DFT results

| Crystal | Space group | Case | observed | Functional | Remark | Result |
|---|---|---|---|---|---|---|
| Rb3Zn4As4Br | P4/mmm, no. 123 | (001) surface | - | GGA-PBEsol | - | surface energy 0.28 J/m² |
| K4PbGe3 (potassium lead germanide) | P-4b2, no. 117 | - | - | r²SCAN | - | density 3.59 g/cm³; energy above competing phases 20 meV/atom; cohesive energy 2.52 eV/atom |
| BaTaO3 (barium tantalum oxide) | Pm-3m, no. 221 | - | - | r2SCAN, for the best-conducting or the mean polarisation | - | energy of the lowest plasmon for the best-conducting or the mean polarisation 2.05 eV |
| RbTaN2 | I-42d | - | - | r²SCAN | - | energy of formation -1.11 eV per atom |
| BaCoTeO6 | P312, no. 149 | - | - | r2SCAN+U | - | density 5.38 g/cm³; energy above competing phases 3 meV/atom |
| Cu2Ag6Zn3Si2 (copper silver zinc silicide) | Pmma, no. 51 | - | - | r²SCAN | - | shear modulus 32 GPa; Young's modulus 88 GPa |
| Co-Pd-Sn compound Co2PdSn4 | R-3m, no. 166 | - | - | GGA-PBEsol | - | energy of formation -0.20 eV per atom |
| CoNi2Ga2Ge (cobalt nickel gallium germanide) | Ama2, no. 40 | - | - | r²SCAN | - | density 7.83 g/cm³; energy above competing phases 11 meV/atom; cohesive energy 4.23 eV/atom; states at Fermi level 0.34 per eV per atom |
| AcNiGe2Si | I4mm, no. 107 | - | - | r²SCAN | - | volume 19.1 Å³ per atom |
| Li2Nb2Rh2TlIn | P-4m2 | - | - | HSE | - | calculated band gap 1.19 eV |
| YBiTe (yttrium bismuth telluride) | P4/nmm, no. 129 | (101) surface | - | r2SCAN+rVV10 | - | surface energy 0.69 J/m² |
| PdO2 (palladium oxide) | Pnnm, no. 58 | - | - | r²SCAN | - | net moment 0.00 μB per atom |
| SiPF7 | P213 | - | - | HSE | - | calculated band gap 7.69 eV |
| ThSnNSeI | Pmmn, no. 59 | temperature: 600, bands: hse06, carriers: holes, doping: 19 | - | perturbation theory (r2SCAN) | - | electronic permittivity, as AMSET was given it 10.6 |
| Cu6Mn13Ga5Te24 (copper manganese gallium telluride) | C222, no. 21 | (111) surface | - | r2SCAN+rVV10 | - | surface energy 0.55 J/m² |
| Ca2GeN2 | P42/mbc, no. 135 | - | - | G₀W₀@r2SCAN | - | narrowing of the bands at the Fermi level by G0W0 from r2SCAN -10 %; occupied bandwidth by G0W0 from r2SCAN 5.09 eV; quasiparticle weight Z at the Fermi level by G0W0 from r2SCAN 0.71 |
| GeAs2Te4 | R-3m, no. 166 | - | density = 6.26 g/cm³ (trigonal, X-ray density) | r2SCAN+rVV10 | - | density 6.31 g/cm³; energy above competing phases 21 meV/atom; cohesive energy 2.87 eV/atom |
| NaMoO3 | P-1 | - | - | r²SCAN | - | energy of formation -2.11 eV per atom |
| rock-salt PbS | - | - | bulk modulus = 62.8 GPa (rocksalt (B1)) | r²SCAN | - | bulk modulus 58 GPa |
| BeCl2 (beryllium chloride) | Cmce, no. 64 | (110) surface | - | r2SCAN+rVV10 | - | ionization potential 3.96 eV |
| Ni5Pd3O12 (nickel palladium oxide) | R3, no. 146 | - | - | r2SCAN+U | the magnetic order is undecided | net moment 0.00 μB per atom |
| Li5SiSb4 | C2/m | (001) surface | - | r²SCAN | - | surface energy 0.32 J/m² |
| HgW2Te4 (mercury tungsten telluride) | R-3m, no. 166 | - | - | r2SCAN+rVV10 | - | bulk modulus 37 GPa |
| Ag2PtO3 (silver platinum oxide) | Cm, no. 8 | temperature: 300 | - | Boltzmann equation in PET-MAD, on a structure that the potential relaxed and DFT didn't | - | mean lattice thermal conductivity at 300 K by the Boltzmann equation in a learned potential 2.09 W/(m K); lattice thermal conductivity in its best direction at 300 K by the Boltzmann equation in a learned potential 2.57 W/(m K); lattice thermal conductivity in its worst direction at 300 K by the Boltzmann equation in a learned potential 1.72 W/(m K); ratio of the best direction's lattice thermal conductivity to the worst's at 300 K by the Boltzmann equation in a learned potential 1.49; mean lattice thermal conductivity with one isotope of each element at 300 K by the Boltzmann equation in a learned potential 2.10 W/(m K); mean width of the phonons, as a share of their frequency, at 300 K by the Boltzmann equation in a learned potential 2.68 % |